Computed values

Y6Zn3AlGa2 in Immm ([001] axis strained uniaxially by +3.6%) was studied in LDA, where its N(E) within ~0.4 eV of EF equals 0.678 states/eV per atom.
Co3MoN4 in Pmn2_1 was studied in r2SCAN+rVV10, where its average volume per atom equals 9.8 A^3/atom.
Zr2NbC2N in P-3m1 was studied in PET-OMAD-S (machine-learned potential), where its C44 equals 182.9 GPa, its ν_VRH equals 0.238, its polycrystalline longitudinal sound velocity equals 7.795 km s⁻¹, its polycrystalline transverse sound velocity equals 4.573 km s⁻¹ and its Debye temperature from elastic constants equals 662.7 K.
SrSnO3 in C2/m was studied in r2SCAN+rVV10, where its computed bandgap equals 2.97 eV. In experiments on SrSnO3 (Pnma), the band gap is 4.16 eV.